Calculated properties

aluminum (Fm$\bar{3}$m), (111) cleavage through a layer of substitutional P on Al sites, phosphorus sheet concentration 3.63/nm², equivalent to 1 in every 4 primitive planar cells, neutral supercell, split at an interlayer distance of 2.30 Å by DFT (r2SCAN) → energy per unit area to pull the two half-crystals rigidly apart by 0.25 Å 0.131 J m-2, energy per unit area to pull the two half-crystals rigidly apart by 0.45 Å 0.348 J m-2, energy per unit area to pull the two half-crystals rigidly apart by 0.5 Å 0.407 J m-2, energy per unit area to pull the two half-crystals rigidly apart by 0.65 Å 0.579 J m-2, energy per unit area to pull the two half-crystals rigidly apart by 0.9 Å 0.833 J m-2, energy per unit area to pull the two half-crystals rigidly apart by 1.4 Å 1.197 J m-2
low-cristobalite SiO$_{2}$ (101) facet terminated by single silanols at 4.9/nm², O atom (in C8H14HfNO; bonded to C and Hf; accepting an H bond from O) of the adsorbed product of the step O-Hf(C5H5)(NMe2)2* + MeOH → O-Hf(C5H5)(NMe2)(OMe)* + HNMe2 (earlier: HfCp(NMe2)3 binds at O-H and loses NMe2 as HNMe2), surface concentration Γ = 0.61 nm⁻² by PBEsol ΔSCF on r2SCAN+rVV10 geometries (remark: its lab check passed, but had no case like this; the product may have lower forms) → O 1s binding energy (referenced to the vacuum level of the adsorbate-free surface, calibrated to one measured line) 537.41 eV, O 1s binding energy shift relative to the substrate peak -0.53 eV
gaseous PtO(OH)2⁻, anion of: dihydroxooxoplatinum by ωB97M-V//ωB97X-D3(BJ) → ground-state multiplicity 2
bare Mo(110), Si atom (in H6NSi3; bonded to 2 H and N, and to 2 Mo of the surface; one of 3 alike) of reacted trisilylamine (split into H7NSi3 (on Mo) and 2 × H (on Mo)), coverage 0.89 per nm² by r2SCAN+rVV10 (remark: other products may be lower) → shortest Si–H bond 1.49 Å, distance from Si to its farthest bonded H neighbor 1.62 Å, length of the Si–N bond 1.81 Å, minimum Si–Mo bond distance to the substrate 2.56 Å, longest Si–Mo bond length to the surface 2.62 Å, height above the topmost non-hydrogen atom of the adsorbate-free surface 2.1 Å
N on O's site in amorphous Ga-Zn oxide (Ga:Zn = 5:1), at an O site originally bonded to Ga at 1.79 Å, Ga at 1.88 Å, Ga at 1.91 Å by DD-PBE0 (remark: a learned potential made the glass; not checked against measurements, and a related check on crystals missed; one site in one model) → V_O filling energy per ½N$_{2}$ (charge 0 vacant, -1 occupied, ε$_{F}$ at the CBM, negative if energy is released) -0.92 eV
amorphous Si$_{3}$N$_{4}$ with surface densities of 4.3 NH$_{2}$ and 4.3 NH per nm², reaction N-H* + HfCl4 → N-HfCl3* + HCl at a full inhibitor layer of CF3COOH (bound by CF3COOH + NH2* → C2O2F3* + NH3; 3.4 per nm²), surface cell area 1.16 nm², p = 10 Pa by transition-state theory on r2SCAN+rVV10 (remark: not checked against measurements; from a constrained structure, not a true saddle; its edge-sharing tetrahedra may be unusually reactive; one patch of a glass that a learned potential made; the slab has a lower form; with estimated vibrations) → log10 of the net rate per site in s⁻¹ at 150 °C, ignoring competing reactions -4.8, log10 of the net rate per site in s⁻¹ at 250 °C, ignoring competing reactions -4.2, log10 of the net rate per site in s⁻¹ at 350 °C, ignoring competing reactions -3.8
a-In-Zn-O (In:Zn = 1:3) containing an O_i defect, at a site where it rests at charge 0 as a peroxide ion, with O bonded to Zn at 2.06 Å, Zn at 2.06 Å, In at 2.40 Å, and O bonded to Zn at 1.96 Å, Zn at 2.16 Å, Zn at 2.24 Å, Fermi level at the conduction band minimum, against ½O2 by DD-PBE0 (remark: a learned potential made the glass; not checked against measurements, and a related check on crystals missed; a single hole may be bound too weakly; one site in one model; a lower form of another sort isn't counted) → E$_{form}$, charge state -1 0.78 eV
bare Pt(111), one impact of a neutral 4 eV Xe atom, incident at 45° from the normal, on a line that passes 1.71 Å from Pt at the top and 0.47 Å from Pt at the top, slab at 0 K, depths below the host's highest atom, negative above it by r2SCAN molecular dynamics (remark: one trajectory, not a mean) → rise in potential energy 142.2 fs into the simulation 1.44 eV, rise in potential energy 172.2 fs into the simulation 1.14 eV, rise in potential energy 244.2 fs into the simulation 0.76 eV, rise in potential energy 304.2 fs into the simulation 0.61 eV, rise in potential energy 364.2 fs into the simulation 0.44 eV, rise in potential energy 430.2 fs into the simulation 0.51 eV
amorphous ternary oxide containing indium and gallium in a mole ratio of 1 to 2, O atom (bonded to 2 In and 1 Ga; 3.74 Å from the defect) at an O vacancy holding one H (charge -1; as H on metal; the missing O was bonded to 2 In and 1 Ga; nearest metals Ga at 1.5 Å, In at 2.0 Å, In at 2.4 Å, Ga at 3.0 Å and Ga at 3.4 Å) by LAK on r2SCAN geometries (remark: such values missed their lab check; a learned potential made the glass; metals trap two of the electrons, and in HSE06 such forms are almost never as stable as charge +1) → electric quadrupole coupling constant C_Q of the O-17 nucleus 3.42 MHz
the gas-phase reaction RhCp(CO)(NMe3) → RhCp(CO) + NMe3 by PBE0-D3(BJ) (remark: not checked against measurements; a ground state's spin is unsure) → bond dissociation energy at 298 K (as an enthalpy) 136.5 kJ mol⁻¹, reaction entropy change at 298 K, 1 bar 180 J/(mol K)
the aqueous cleavage of the Ge-Ge bond of GeH(OH)2-GeH3 (a cluster model of germanium) by OH⁻, 3 further explicit waters, etchant at 1 mol/L, associative path by ωB97M-V/SMD//B3LYP-D4 (remark: this method missed its lab check) → electronic energy of the reactant complex relative to the isolated reactants -51.6 kJ mol⁻¹, electronic energy of TS1 (Ge–O bond formation) relative to the isolated reactants -29.4 kJ mol⁻¹, ΔE$_{elec}$ of the first intermediate (adduct) vs. separated reactants -51.3 kJ mol⁻¹, E$_{elec}$ of the Ge–Ge cleavage transition state TS2 relative to the sum of the isolated reactant energies -6.5 kJ mol⁻¹, relative electronic energy of the second intermediate (bond cleaved, new group at the center, separated reactants set to zero) -22.5 kJ mol⁻¹, electronic energy of TS3 (H transfer) relative to the separated reactants 14.0 kJ mol⁻¹
amorphous InGaZnO4 of low density (5.24 g/cm³), Zn atom (bonded to 4 O; 2.60 Å from the defect) at interstitial H (charge +1; as a hydroxyl; nearest metals Zn at 2.6 Å, Zn at 2.6 Å, In at 2.8 Å, In at 2.9 Å and Ga at 3.2 Å) by HSE06 on r2SCAN geometries (remark: such values missed their lab check; a learned potential made the glass) → ⁶⁷Zn C_Q -19.4 MHz
TiO$_{2}$:Be,Sb (rutile, 1 Be_Ti + 2 Sb_Ti in 8 f.u.), most stable configuration found, fully relaxed cell, P1 symmetry, parent rutile axes a ≤ b, monodomain response at 0 K and fixed strain by DFT (PBEsol) (remark: the same calculation in r2SCAN+rVV10 missed its lab check; the rutile cell is partly reconstructed; the cell is polar, so this may be a frozen ferroelectric's response; undoped rutile TiO2 comes out much too soft) → b-axis relative permittivity between −1 and +1 MV/cm 41.1, induced polarization along b at 1 MV/cm (stiffer sense) 3.39 μC/cm2, charged energy density for a b-axis field of 1 MV/cm with the dielectrically stiffer polarity 1.66 J/cm³, b-axis polarization induced by a 1 MV/cm field of the softer polarity 3.72 μC/cm2, energy storage density at 1 MV/cm along b, in the softer direction 1.88 J/cm³
polar orthorhombic Hf$_{0.5}$Zr$_{0.5}$O$_{2}$(111) thin film (space group Pca2_1) with rhodium (111) top and bottom electrodes shorted together, 6 cation planes thick, ordered alloy, fcc Rh strained to fit the film, abrupt single-domain model, polarization counted from cubic fluorite, polarized from bottom to top, with one O vacancy just above cation plane 5 from the bottom (by its place in the cubic fluorite), on a site that is fourfold in the bulk, one per 45 Å², neutral cell, planes counted from the interface that the polarization points away from by r2SCAN+rVV10 (remark: not checked against measurements) → out-of-plane polar cation–anion displacement δ$_{z}$ in cation plane 1 0.10 Å, out-of-plane polar cation–anion displacement δ$_{z}$ in cation plane 2 0.14 Å, out-of-plane polar cation–anion displacement δ$_{z}$ in cation plane 3 0.14 Å, out-of-plane polar cation–anion displacement δ$_{z}$ in cation plane 4 0.15 Å, out-of-plane polar cation–anion displacement δ$_{z}$ in cation plane 5 0.14 Å, out-of-plane polar cation–anion displacement δ$_{z}$ in cation plane 6 0.48 Å
gas-phase dissociative electron attachment e⁻ + GeMe3(OCH2CF3) → GeMe2(OCH2CF3) + CH3⁻ by r2SCAN-D4//ωB97X-D3(BJ) (remark: not checked against measurements) → thermochemical threshold E$_{th}$(0 K) 3.27 eV
gaseous YI2⁻, anion of: yttrium diiodide by ωB97M-V//ωB97X-D3(BJ) → ground-state multiplicity 1